{"compound": "monoclinic Ca₄SmO(BO₃)₃", "space_group": "#8", "method": "DFT-PBE", "remark": "4f moments left out", "magnetic moment per atom [μB/atom]": 0.00}
{"compound": "NaCaAu", "space_group": "F-43m", "method": "DFT (r2SCAN)", "magnetic moment per atom [μB/atom]": 0.00}
{"compound": "tetragonal Ba₄PtBi₂", "space_group": "#122", "method": "DFT-PBE", "magnetic moment per atom [μB/atom]": 0.00}
{"compound": "ScVCrH7", "space_group": "Cmcm", "method": "DFT (r2SCAN)", "magnetic moment per atom [μB/atom]": 0.00}
{"compound": "monoclinic RbAuBr₃", "space_group": "#12", "method": "PBE0", "magnetic moment per atom [μB/atom]": 0.00}
{"compound": "CuScS2", "space_group": "P3m1", "method": "r2SCAN+D3", "magnetic moment per atom [μB/atom]": 0.00}
{"compound": "monoclinic LuCCl", "space_group": "#12", "method": "r2SCAN+rVV10", "magnetic moment per atom [μB/atom]": 0.00}
{"compound": "orthorhombic YPt₂Al", "space_group": "#62", "method": "DFT-PBE", "magnetic moment per atom [μB/atom]": 0.00}
{"compound": "hexagonal AgTaS₂", "space_group": "#186", "method": "DFT (r2SCAN)", "magnetic moment per atom [μB/atom]": 0.00}
{"compound": "rhombohedral TiMoCN", "space_group": "#160", "method": "DFT (r2SCAN)", "magnetic moment per atom [μB/atom]": 0.00}
{"compound": "PdI3Cl", "space_group": "Cc", "method": "r2SCAN+rVV10", "magnetic moment per atom [μB/atom]": 0.00}
{"compound": "MnTiI4", "space_group": "P2/m", "method": "r2SCAN+U+rVV10", "remark": "the magnetic order is undecided", "magnetic moment per atom [μB/atom]": 0.00}
{"compound": "tetragonal BaRu₂P₂", "space_group": "#139", "method": "DFT-PBE", "magnetic moment per atom [μB/atom]": 0.00}
{"compound": "orthorhombic Li₃SbS₄", "space_group": "#31", "method": "r2SCAN+rVV10", "magnetic moment per atom [μB/atom]": 0.00}
{"compound": "tetragonal PuMg₂Si₂", "space_group": "#139", "method": "DFT-PBE", "magnetic moment per atom [μB/atom]": 0.00}
{"compound": "Pb2MgWO6", "space_group": "C2", "method": "DFT (r2SCAN)", "magnetic moment per atom [μB/atom]": 0.00}